First-principles data

We ran HISS on Sr on Hf's site in HfO2 (Pca21) (net spin 1 μB at charge +1 and 0 μB at charge 0) (remark: the same atoms are lower as another defect; such values missed their lab check) and found that its vertical photoluminescence energy for electron capture at charge +1 is 4.25 eV and its E_abs for hole photoemission to the valence band from q = +1 (vertical) is 2.72 eV. When Al on Si's site next to interstitial H in α-quartz SiO2 (P3221) (net spin 1 μB at charge -1 and 0 μB at charge -2) is calculated with HISS + one-dimensional multiphonon theory with HSE06 coupling (remark: one charge is never the lowest (negative U); the pair isn't bound at some charges; one vibration describes it poorly; the repulsion is overstated; depends on where the coupling is taken; such values missed their lab check badly, and real capture can be far faster), the direct nonradiative multiphonon electron capture cross section at T = 300 K, initial charge state -1 is 4.3e-18 cm².